First-principles data

1. Ag2ZnBr4 (space group I-4, No. 82): DFT-HSE06 lattice parameter a 5.999 Å, lattice parameter c 12.15 Å, crystallographic density Dx 4.560 g/cm³, mean NN distance 2.519 Å, average bond length from Ag to its 4 closest atoms 2.728 Å